{"compound": "pristine Ru(0001)", "system": "ordered monolayer of the carboxylic acid C9H18O2 (R-COOH → RCOO* + ½ H2, R = octyl), grafting density 5.29 molecules/nm², 1 per simulation cell", "method": "BEEF-vdW on rev-vdW-DF2 geometries", "remark": "not checked against measurements", "energy of reaction per attached molecule starting from the unfunctionalised substrate and the gas (negative if downhill) [eV]": -1.42, "bare-surface work function Φ0 [eV]": 5.23}
{"compound": "SiC", "space_group": "P63mc", "system": "Al on C's site at the quadruple Shockley stacking fault (4,4) on (0001), 4H polytype, Zhdanov numbers counted towards the Si face, charge -1", "method": "PBEsol on rescaled r2SCAN geometries (VASP)", "remark": "not checked against measurements; uncertain by about 0.01 eV from the potential step across the fault", "energy change on moving the guest from a bulk cubic site on its lower-energy side of the polar fault to the site nearest the fault plane (negative if bound) [eV]": 0.092, "energy change on moving the guest from a bulk cubic site on its lower-energy side of the polar fault to the lowest-energy site near the fault (negative if bound) [eV]": 0.077}
{"compound": "diamond-cubic Ge", "space_group": "Fd-3m", "system": "Pb on Ge's site, neutral, 1e20 defects/cm³", "method": "r2SCAN + T-matrix and Boltzmann transport", "remark": "this method missed its lab check", "avg. phonon-defect relaxation rate 1/τ_def (f = 0.5 THz) [ns⁻¹]": 0.050, "avg. phonon-defect relaxation rate 1/τ_def (f = 1 THz) [ns⁻¹]": 1.7, "avg. phonon-defect relaxation rate 1/τ_def (f = 1.5 THz) [ns⁻¹]": 140, "avg. phonon-defect relaxation rate 1/τ_def (f = 2 THz) [ns⁻¹]": 52, "avg. phonon-defect relaxation rate 1/τ_def (f = 3 THz) [ns⁻¹]": 42, "avg. phonon-defect relaxation rate 1/τ_def (f = 4 THz) [ns⁻¹]": 10}
{"compound": "the aqueous cleavage of the Si-Si bond of Si(SiH3)(OH)2-SiH3 (a cluster model of silicon) by H3PO4", "system": "3 further explicit waters, etchant at 1 mol/L, an alternative to the lowest path found, associative path", "method": "LC-ωPBE-D3(BJ)/SMD//B3LYP-D4", "remark": "this method missed its lab check", "free energy of activation ΔG_act (25 °C, max. rise from reactants or any prior minimum) [kJ mol⁻¹]": 110.3}
{"compound": "overlayer of CN on Si-terminated NbSi2(10-12)", "system": "A = 1.53 nm²", "method": "rev-vdW-DF2", "remark": "the surface itself rearranges; at best metastable in rev-vdW-DF2; may be far too high, as forms that rebuild the surface were set aside", "work function Φ at 13.0 nm⁻² [eV]": 7.81, "mean Bader charge per adsorbate at 13.0 per nm² [e]": -1.52}
{"compound": "β-Si3N4(0001) with a mixed termination of 6.0 OH nm⁻² and 6.0 NH nm⁻²", "system": "etch step (*N)2(*NH)SiF + HF(g) → (*N)(*NH)SiF2 + *NH (HF breaking the Si-N back bond (to *N)), in-plane cell area of 1.50 nm²", "method": "r2SCAN+rVV10", "remark": "the surface is metastable, as it has a lower form", "zero-point energy term in the adsorption energy of the pre-reaction complex [eV]": 0.08, "zero-point vibrational energy (ZPVE) contribution to the reaction energy from isolated reactants to product [eV]": 0.11}
{"compound": "breakup of surface-bound SiH2OC(CH3)(CHC(CH3)(O)) into surface-bound acac and SiH2 fragments on the PtSi(011) slab terminated by silicon (bulk cell edges b < a < c)", "system": "acac: acetylacetonate", "method": "harmonic transition-state theory on optB88-vdW//rev-vdW-DF2", "remark": "the same calculation in rev-vdW-DF2 missed its lab check on barriers; a much lower path may exist", "log₁₀ of the forward rate constant kf (s⁻¹) at 200 °C": 1.7, "log₁₀ of the forward rate constant kf (s⁻¹) at 300 °C": 4.0, "log₁₀ of the forward rate constant kf (s⁻¹) at 400 °C": 5.6, "log10(k_rev/s⁻¹) at 300 °C, per site at unit coverages": 6.3}
{"compound": "monoclinic hafnium dioxide", "space_group": "P21/c", "system": "interstitial boron atom (B_i), charge +1, atom: B with 2 O at 1.41 to 1.43 Å and 3 Hf at 2.45 to 2.67 Å, part of the defect", "method": "PBEsol ΔSCF on r2SCAN geometries", "remark": "such values missed their lab check, which had only other elements", "B 1s core-level shift with respect to B_Hf in the -1 charge state [eV]": -1.16}
{"compound": "wz-AlN with Hf and compensating vacancies on 12.5% and 4.17% of the cation lattice sites, respectively", "system": "zero external stress, random alloy modelled by one Al40Hf6N48 SQS", "method": "r2SCAN+rVV10", "static dielectric tensor component ε11 = ε22 at constant strain (3 ∥ c)": 8.51, "clamped static relative permittivity along the c axis": 12.90}
{"compound": "SiO2 in a low-density amorphous state", "system": "one Cl2 molecule, passing through a ring of 8 Si and 8 O at one periodic cell's bottleneck, centred 2.86 Å from the nearest atom of the undisturbed structure, closest contact 2.93 Å between Cl of the gas and O of the glass", "method": "r2SCAN+rVV10", "remark": "not checked against measurements; the glass is a bond-switching model", "permeation barrier (highest point on the lowest-barrier path through the glass, relative to the free gas) [eV]": -0.18, "bottleneck energy of the easiest diffusion path through the glass, relative to the most stable site [eV]": 0.36, "permeation-barrier zero-point correction ΔE_ZPE [eV]": 0.02}
{"compound": "amorphous InGaZnO4 quenched at 3 K/ps", "system": "O atom (bonded to 1 In and 2 Zn; 2.26 Å from the defect) at an O vacancy (charge +2; the missing O was bonded to 1 In, 1 Ga and 2 Zn; nearest metals Zn at 2.1 Å, In at 2.2 Å, Zn at 2.3 Å, Ga at 2.6 Å and Ga at 3.6 Å)", "method": "LAK on r2SCAN geometries", "remark": "such values missed their lab check; a learned potential made the glass; includes a lasting rearrangement of the glass", "¹⁷O quadrupole coupling C_Q (eQV_zz/h) [MHz]": 4.43}
{"compound": "thermal ALD of TaSi2 on Si-terminated TaSi2(10-12) from Ta(CH3O)5, then Si3H8", "system": "doses: 10 Pa for 2 s then 100 Pa for 10 s, with 5 s purges", "method": "a mean-field microkinetic model on rev-vdW-DF2 (worse than guessing on published processes)", "remark": "this model missed its lab check; growth from the precursor alone may be false; the model has no sink for the precursor's carbon, so any that stays limits growth; saturation is unsure, as dense layers rebuild the surface; no growth of TaSi2, with solid C favoured; that may be false, as this functional puts deposition too far uphill", "net Si gain per ALD cycle at a substrate temperature of 200 °C [atoms/nm²]": 0.00, "net Ta gain per ALD cycle at a substrate temperature of 200 °C [atoms/nm²]": 0.00, "net Si gain per ALD cycle at a substrate temperature of 300 °C [atoms/nm²]": 0.00, "net Ta gain per ALD cycle at a substrate temperature of 300 °C [atoms/nm²]": 0.00, "net Si gain per ALD cycle at a substrate temperature of 400 °C [atoms/nm²]": 0.17, "net Ta gain per ALD cycle at a substrate temperature of 400 °C [atoms/nm²]": 0.086}
{"compound": "non-crystalline In–Ga–Zn oxide with [In]:[Ga]:[Zn] = 3:1:2", "system": "H on metal at an O vacancy holding two H (charge +2)", "method": "LAK on r2SCAN geometries", "remark": "such values missed their lab check, which had only other elements; a learned potential made the glass; some sites include a lasting rearrangement of the glass", "avg. absolute ²H QCC (C_Q, 5 sites) [MHz]": 0.057, "smallest ²H NMR quadrupolar coupling magnitude C_Q in a set of 5 sites [MHz]": 0.044, "highest absolute value of C_Q(²H) across 5 sites [MHz]": 0.072, "1σ width of the distribution of ²H quadrupolar coupling (C_Q) magnitudes over 5 sites [MHz]": 0.012}
{"compound": "α-quartz germanium oxide", "system": "oxygen divacancy (VO–VO), charge -1, spin 1/2, about C2 symmetry, nucleus: O with 2 Ge at 1.73 to 1.75 Å, 3.57 Å from the atom with the most spin, mean of 2 alike", "method": "HSE06", "¹⁷O A-tensor eigenvalue of smallest magnitude [MHz]": -5.88, "principal component of A(¹⁷O) with the second-largest magnitude [MHz]": -5.89, "¹⁷O A-tensor eigenvalue of largest magnitude [MHz]": -6.79, "core correction A1c to the ¹⁷O Fermi-contact hyperfine coupling [MHz]": -0.01}
{"compound": "an isolated pair of neutral F and Co atoms", "system": "lowest electronic state found, spin-unrestricted", "method": "scalar-relativistic r2SCAN", "⟨S**2⟩ at r = 0.4 Å": 2.09, "⟨S**2⟩ at r = 0.45 Å": 2.08, "⟨S**2⟩ at r = 0.5 Å": 2.07, "⟨S**2⟩ at r = 0.6 Å": 2.04, "⟨S**2⟩ at r = 0.7 Å": 2.02, "⟨S**2⟩ at r = 0.8 Å": 2.01}
{"compound": "one Ir atom on a free-standing 1H-MoSe2 sheet with a MoSe3 vacancy complex cut from the top side, three Se neighbours of the missing Mo being absent", "method": "r2SCAN+rVV10", "remark": "this method missed its lab check; the top is a crossing of two electronic states", "energy of the transition state for crossing the sheet, with the free atom as zero [eV]": -7.53, "ETS for penetration vs. bulk Ir [eV]": 0.06, "energy at the through-sheet saddle point with respect to an adatom on the defect-free sheet [eV]": -4.63}